First-principles data

## Al₄HfIr₅ [P4/mmm, #123], (110) surface, 6.3 Å film
HSE06 results
N(E) within ~0.2 eV of EF: 0.416 states/eV per atom